First-principles data

Calculations on Lu,Ta:Hf0.5Zr0.5O2, orthorhombic Pbcn, 12.5% Lu + 12.5% Ta on cation sites (fully relaxed, single Hf12Zr12Lu4Ta4O64 SQS) with r²SCAN (remark: not checked against measurements) yield a smallest pseudocubic lattice constant of 4.941 Å, an intermediate pseudocubic lattice parameter of 5.237 Å and a longest edge of the pseudocubic cell of 5.748 Å.
Calculations on monoclinic HfO2 of space group P21/c doped with Al at a 6.25% cation-site fraction and F at a 3.12% anion-site fraction (fully relaxed, single Hf30Al2O62F2 SQS) with LDA (remark: not checked against measurements) yield a smallest pseudocubic lattice constant of 5.040 Å, an intermediate pseudocubic lattice parameter of 5.099 Å and a longest edge of the pseudocubic cell of 5.228 Å.
Calculations on HfO2:Gd (6.25 cat%) in the monoclinic P21/c phase with compensating V_O on 1.56% of sites (epitaxially strained to the (001) plane of the polar phase at +1% biaxial strain, in its own lowest-energy orientation, single Hf30Gd2O63 SQS) with LDA (remark: not checked against measurements) yield a smallest pseudocubic lattice constant of 5.046 Å, an intermediate pseudocubic lattice parameter of 5.204 Å and a longest edge of the pseudocubic cell of 5.251 Å.
With LDA, we obtain for tetragonal (P42/nmc) HfO2 with Zr on 25% of the cation sites (stress-free, one quasi-random Hf24Zr8O64 cell) a smallest pseudocubic lattice constant of 5.010 Å, an intermediate pseudocubic lattice parameter of 5.010 Å and a longest edge of the pseudocubic cell of 5.104 Å.
With PBEsol, we obtain for the P21/c monoclinic phase of ZrO2 with Lu dopants on 12.5% of cation sites and Ta co-dopants on 12.5% (fully relaxed, single Zr24Lu4Ta4O64 SQS) (remark: not checked against measurements) a smallest pseudocubic lattice constant of 5.123 Å, an intermediate pseudocubic lattice parameter of 5.212 Å and a longest edge of the pseudocubic cell of 5.288 Å.
With LDA, we obtain for t-HfO2 (space group P42/nmc) co-doped with 3.12% La and 3.12% Al on cation sites plus 1.56% compensating V_O per O site (fully relaxed, single Hf30LaAlO63 SQS) (remark: not checked against measurements; the tetragonal cell is distorted, and is tetragonal only on average) a smallest pseudocubic lattice constant of 5.030 Å, an intermediate pseudocubic lattice parameter of 5.050 Å and a longest edge of the pseudocubic cell of 5.058 Å.
With LDA, we obtain for m-phase ZrO2 (P21/c) with a germanium content of 6.25% of all cations (epitaxially strained to the (001) plane of the polar phase at -1% biaxial strain, in its own lowest-energy orientation, single Zr30Ge2O64 SQS) (remark: not checked against measurements) a smallest pseudocubic lattice constant of 4.948 Å, an intermediate pseudocubic lattice parameter of 5.176 Å and a longest edge of the pseudocubic cell of 5.269 Å.
Calculations on antipolar orthorhombic (Pbca) ZrO2 with Y on 6.25% of the cation sites and compensating vacancies on 1.56% of the O sites (clamped to the polar phase's (001) plane at -3% biaxial strain, in its own lowest orientation, one quasi-random Zr30Y2O63 cell) with LDA (remark: not checked against measurements) yield a smallest pseudocubic lattice constant of 4.881 Å, an intermediate pseudocubic lattice parameter of 5.064 Å and a longest edge of the pseudocubic cell of 5.273 Å.